TPSS predicts that Sn2S3Se [C2/m] (remark: doubtful: it includes the strain energy of another functional's geometry) has a relative energy vs. Cm ordering of -2.356 meV per atom.
HSEsol predicts that MgZnS2 [Pm] (remark: doubtful: it includes the strain energy of another functional's geometry) has a relative energy vs. Cm ordering of 3.144 meV per atom.
PBE0 predicts that GaAlBSb3 [Cm] (P1 order with 57% unlike pairs) (remark: doubtful: it includes the strain energy of another functional's geometry) has a relative energy vs. Cm ordering of 26.82 meV per atom.
HSEsol predicts that NbMoWPt2Si6 [P1] (P1 ordered phase, 100% dissimilar pairs) (remark: doubtful: it includes the strain energy of another functional's geometry) has a relative energy vs. Cm ordering of -0.018 meV per atom.
HISS gives Mg2Y2Rh4SnSi3 [C2/m] (P-1 ordered phase, 46% dissimilar pairs) (remark: doubtful: it includes the strain energy of another functional's geometry) a relative energy vs. Cm ordering of -6.537 meV per atom.
HSE12s gives Ti2Nb4Ni9 [P-1] (remark: doubtful: it includes the strain energy of another functional's geometry) a relative energy vs. Cm ordering of -0.618 meV per atom.
DFT (LDA) predicts that Pt3AgAu [Cm] (R3m atomic arrangement) (remark: doubtful: it includes the strain energy of another functional's geometry) has a relative energy vs. Cm ordering of 11.65 meV per atom.
DFT (LDA) predicts that Ga2Te2ClBr [P-1] (P-1 ordered phase, 50% dissimilar pairs) (remark: doubtful: it includes the strain energy of another functional's geometry) has a relative energy vs. Cm ordering of 0.202 meV per atom.